Simulation summary

Pt2SO in No. 69 | r2SCAN | enthalpy of formation -0.4 eV/atom
HfZr2 in I4/mmm | r2SCAN | enthalpy of formation 0.1 eV/atom
NbYN2 in No. 166 | PBEsol | enthalpy of formation -1.6 eV/atom
AgRu2Ta in No. 119 | rev-vdW-DF2 (remark: doubtful: it includes the strain energy of another functional's geometry) | enthalpy of formation 0.2 eV/atom
SnCuNi2 in No. 119 | PBEsol | enthalpy of formation -0.1 eV/atom
Mn2CoB2 in Cmmm | PBEsol | enthalpy of formation -0.4 eV/atom
InGaAlP3 in Pmm2 | PET-OMat-S (machine-learned potential) | enthalpy of formation -0.4 eV/atom
BeZn3S4 in P-43m | PBEsol | enthalpy of formation -0.9 eV/atom